{"formula": "Cu2Ni3Ag", "sg": "P-3m1, No. 164", "xc": "r²SCAN+rVV10", "DOS within ~0.4 eV of EF [states/eV per atom]": 0.896, "spin polarization P close to the Fermi level [%]": -58.50, "maximum atom-resolved spin moment [μB]": 0.526}
{"formula": "RhTa", "sg": "Pmma, No. 51", "xc": "v2-sregTM", "DOS within ~0.4 eV of EF [states/eV per atom]": 0.819}
{"formula": "Cu2Co", "sg": "P21/m, No. 11", "xc": "DFT (PBEsol)", "remark": "not the ground state", "DOS within ~0.4 eV of EF [states/eV per atom]": 1.385, "maximum atom-resolved spin moment [μB]": 0.928}
{"formula": "Al3AgCu3", "sg": "R3, No. 146", "xc": "DFT-LDA", "DOS within ~0.4 eV of EF [states/eV per atom]": 0.301}
{"formula": "TiMo2HfO8", "sg": "P2/m, No. 10", "xc": "r2SCAN meta-GGA", "DOS within ~0.4 eV of EF [states/eV per atom]": 0.303, "spin polarization P close to the Fermi level [%]": 99.40, "maximum atom-resolved spin moment [μB]": 1.682}
{"formula": "Sn2Si4C3Ge3", "sg": "Pmm2, No. 25", "case": "-1% (010) biaxial strain", "xc": "r2SCAN meta-GGA", "DOS within ~0.4 eV of EF [states/eV per atom]": 0.050, "strain energy [meV/atom]": 2.435, "average in-plane stress (tensile positive) [GPa]": -2.116}
{"formula": "NaPrRuH6", "sg": "P42/mmc", "xc": "GAM", "DOS within ~0.4 eV of EF [states/eV per atom]": 0.858, "spin polarization P close to the Fermi level [%]": 96.02, "maximum atom-resolved spin moment [μB]": 2.186, "energy relative to the F-43m ordering [meV/atom]": 10.25}
{"formula": "NiPd2", "sg": "I4/mmm, No. 139", "case": "AFM, alternating (001) planes", "xc": "PBEsol+SOC", "DOS within ~0.4 eV of EF [states/eV per atom]": 1.585, "maximum atom-resolved spin moment [μB]": 0.795, "maximum magnitude of the site-projected orbital moment [μB]": 0.084, "E − E(FM start) [meV per Ni atom]": 25.19}
{"formula": "W4CrNbCN5", "sg": "Pm, No. 6", "xc": "HSEsol", "DOS within ~0.4 eV of EF [states/eV per atom]": 0.209, "spin polarization P close to the Fermi level [%]": 16.80, "maximum atom-resolved spin moment [μB]": 2.660}
{"formula": "Pd2V2GeSi", "sg": "Pmc21, No. 26", "case": "same cell size and shape as Ta2Pd2GeSi", "xc": "HSE06 hybrid DFT", "DOS within ~0.4 eV of EF [states/eV per atom]": 0.404, "spin polarization P close to the Fermi level [%]": -5.58, "maximum atom-resolved spin moment [μB]": 2.280}
{"formula": "PdCaSi", "sg": "P21/c, No. 14", "xc": "DFT (PBEsol)", "DOS within ~0.4 eV of EF [states/eV per atom]": 0.396, "polycrystalline shear modulus in the Voigt-Reuss-Hill approximation [GPa]": 37.13, "Young's modulus (Voigt–Reuss–Hill average) [GPa]": 95.47, "Poisson's ratio (Hill)": 0.285, "longitudinal wave velocity of the polycrystalline aggregate [km s⁻¹]": 4.936, "aggregate shear-wave velocity VS [km s⁻¹]": 2.705}
{"formula": "VMo2O8", "sg": "C2/m", "case": "on the lattice of TaMo2O8", "xc": "v2-sregTM", "DOS within ~0.4 eV of EF [states/eV per atom]": 0.208, "spin polarization P close to the Fermi level [%]": 88.90, "maximum atom-resolved spin moment [μB]": 0.849}
{"formula": "Sn3Pt2IrRu3Ti3", "sg": "Imm2, No. 44", "case": "+2.25% strain along the [100] axis, no transverse cell relaxation", "xc": "r2SCAN meta-GGA", "remark": "doubtful: the average over energy may be far from the value at the Fermi level itself, and can even change the other way", "DOS within ~0.4 eV of EF [states/eV per atom]": 0.341}
{"formula": "Mo3VS7Se", "sg": "Cm, No. 8", "case": "uniaxial strain ∥ [001]: -2%", "xc": "r²SCAN+D3(BJ)", "DOS within ~0.4 eV of EF [states/eV per atom]": 0.294, "strain energy [meV/atom]": 4.690, "σ_uniaxial (tensile > 0) [GPa]": -4.215}
{"formula": "CoVTa", "sg": "P4/nbm, No. 125", "xc": "DFT (PBEsol)", "DOS within ~0.4 eV of EF [states/eV per atom]": 1.091, "polycrystalline shear modulus in the Voigt-Reuss-Hill approximation [GPa]": 73.59, "Young's modulus (Voigt–Reuss–Hill average) [GPa]": 199.5, "elastic stiffness constant C11 [GPa]": 342.0, "elastic stiffness constant C12 [GPa]": 196.2, "elastic stiffness constant C13 [GPa]": 154.1}
{"formula": "HfZrCu2Ga2", "sg": "P-3m1", "xc": "HSE06 hybrid DFT", "DOS within ~0.4 eV of EF [states/eV per atom]": 0.470}
{"formula": "Rh3Ni3Ru2Al8", "sg": "P4/mmm", "case": "P4/mmm order with 67% unlike pairs", "xc": "MN15-L", "DOS within ~0.4 eV of EF [states/eV per atom]": 0.353}
{"formula": "PbVO2", "sg": "R-3m, No. 166", "case": "UUDD spin arrangement", "xc": "DFT (PBEsol)", "DOS within ~0.4 eV of EF [states/eV per atom]": 0.885, "maximum atom-resolved spin moment [μB]": 1.268}
{"formula": "Mg6Ba2Si2Ge", "sg": "Cm, No. 8", "xc": "DFT (PBEsol)", "DOS within ~0.4 eV of EF [states/eV per atom]": 0.400}
{"formula": "BiAg3Se4", "sg": "Amm2, No. 38", "xc": "DFT (PBEsol)", "DOS within ~0.4 eV of EF [states/eV per atom]": 0.528, "energy relative to the I-42m ordering [meV/atom]": -1.277}
{"formula": "NbTaAsO7F", "sg": "Amm2, No. 38", "xc": "DFT (PBEsol)", "DOS within ~0.4 eV of EF [states/eV per atom]": 0.164}
{"formula": "Al12Pt3Co", "sg": "P4/mmm, No. 123", "xc": "SCAN", "DOS within ~0.4 eV of EF [states/eV per atom]": 0.387}
{"formula": "TiTaSi4", "sg": "P2/c, No. 13", "xc": "HSE06 hybrid DFT", "DOS within ~0.4 eV of EF [states/eV per atom]": 0.224}
{"formula": "RuCo", "sg": "P-3m1, No. 164", "xc": "HSE06 hybrid DFT", "DOS within ~0.4 eV of EF [states/eV per atom]": 0.443, "spin polarization P close to the Fermi level [%]": -37.34, "maximum atom-resolved spin moment [μB]": 2.308}
{"formula": "Ga", "sg": "R-3m, No. 166", "xc": "DFT-LDA", "DOS within ~0.4 eV of EF [states/eV per atom]": 0.283}
{"formula": "PdAg3PtNb", "sg": "Pm, No. 6", "case": "Amm2-type ordering", "xc": "DFT-LDA", "DOS within ~0.4 eV of EF [states/eV per atom]": 0.582}
{"formula": "Sn2Re2Se5Te3", "sg": "P3m1", "case": "at 2 GPa", "xc": "r2SCAN meta-GGA", "remark": "doubtful: the average over energy may be far from the value at the Fermi level itself, and can even change the other way", "DOS within ~0.4 eV of EF [states/eV per atom]": 0.525}
{"formula": "NbHf4S8Te2", "sg": "P3m1, No. 156", "xc": "r²SCAN+rVV10", "DOS within ~0.4 eV of EF [states/eV per atom]": 0.283, "polycrystalline shear modulus in the Voigt-Reuss-Hill approximation [GPa]": 25.34, "Young's modulus (Voigt–Reuss–Hill average) [GPa]": 61.83, "elastic stiffness constant C11 [GPa]": 133.8, "elastic stiffness constant C12 [GPa]": 26.44, "elastic stiffness constant C13 [GPa]": 8.81}
{"formula": "Mg8Pt4Pd2ZnIn", "sg": "P2/m", "xc": "DFT-LDA", "DOS within ~0.4 eV of EF [states/eV per atom]": 0.315}
{"formula": "Au2Ag4Pd3Mn2", "sg": "C2/m, No. 12", "case": "FM ordering", "xc": "r2SCAN meta-GGA", "DOS within ~0.4 eV of EF [states/eV per atom]": 0.334, "spin polarization P close to the Fermi level [%]": -17.73, "maximum atom-resolved spin moment [μB]": 4.379}
{"formula": "Al2MoTi3", "sg": "Cmmm, No. 65", "case": "+1.5% (100) biaxial strain", "xc": "r2SCAN meta-GGA", "DOS within ~0.4 eV of EF [states/eV per atom]": 0.570, "strain energy [meV/atom]": 5.697, "average in-plane stress (tensile positive) [GPa]": 4.063}
{"formula": "Co6ZrP4", "sg": "P-6m2, No. 187", "xc": "DFT-LDA", "DOS within ~0.4 eV of EF [states/eV per atom]": 0.675}